C_3≡C• dangling bond near the interface of SiO2 on diamond(111), 0.7 Å into the diamond from interface 1, total charge 0, reaction: C• + H2 → C-H + H by r2SCAN+rVV10 (remark: one path at one site in one model; not checked against measurements) => energy of the initial state with respect to the neutral dangling bond plus free H2 -0.12 eV, E_TS − E(DB⁰) − E(H2, gas) 0.41 eV, E_FS − E(DB⁰) − E(H2, gas) -0.05 eV, ΔE of reaction, isolated reactants to isolated products 0.15 eV
amorphous InGaZnO4 (cooled at 3 K/ps), O atom (neighbours Zn at 1.96 Å (which has 5 O), Zn at 1.99 Å (4 O), Zn at 2.00 Å (4 O), In at 2.21 Å (6 O)), defect-free, quenched sample 6, 1 eV broadening, energy scale calibrated to ZnO's measured peak by r2SCAN with half a core hole (remark: such values missed their lab check; a learned potential made the glass) => onset energy of the oxygen K-edge NEXAFS spectrum at the 0.25 Mb level 531.61 eV, center of mass of the O K-edge XAS spectrum between 528 and 548 eV 538.88 eV, O K-edge XAS peak position (1st of 3 peaks) 534.1 eV, O K-edge photoabsorption peak location (no. 2 of 3) 537.1 eV, energy of the 3rd of 3 peaks in the O K-edge XAS spectrum 539.4 eV
(-111)-oriented monoclinic HfO2 with a bare surface, band of the Hf-F stretch of F bonded to Hf and Mo (mixed with the Mo-F stretch of F bonded to Hf and Mo; the 2nd highest in wavenumber of 3 such; one mode per cell) at the reacting site after the step MoF6 → MoF5* + F*, computational cell 1.3 nm² in area by r2SCAN+rVV10 (remark: such values missed their lab check in r2SCAN+rVV10; other bonds also changed, which the equation doesn't show; the product may have lower forms) => band position (harmonic approximation) 466 cm⁻¹
Al3Sc (space group Pm-3m), randomly placed Zr atoms on Sc sites, 5.8 per 100 lattice sites, or 23% of the Sc sites by r2SCAN on PBEsol geometries => approximate Sc share of the projected DOS at the Fermi level 54 %, approximate Al share of the projected DOS at the Fermi level 30 %, approximate Zr share of the projected DOS at the Fermi level 16 %